DFT results

## Ga2Al3As2Sb3 (space group Cm), (010) surface, 6.4 Å film
DFT-PBE results
CBM depth below vacuum: 4.76 eV